| formula | symmetry | theory | result |
|---|---|---|---|
| Hf2VNbN4 | P3m1 | DFT (PBEsol) | bulk elastic modulus 299 GPa |
| Mg3Te2Se | Immm | r2SCAN+D3(BJ) | average volume per atom 23.8 Å³/atom |